Computed values

When ThTc$_2$Si$_2$ [I4/mmm] (+1.6% biaxial strain in the (001) plane, indexed on the ordered cell) is calculated with GGA-PBEsol, the mean density of states in a window of roughly ±0.4 eV centred on E$_F$ is 0.860 states/eV per atom.
When Ta$_2$NbMoCo$_{12}$ [Imm2] is calculated with r²SCAN (remark: doubtful: the average over energy may be far from the value at the Fermi level itself, and can even change the other way), the mean density of states in a window of roughly ±0.4 eV centred on E$_F$ is 0.903 states/eV per atom.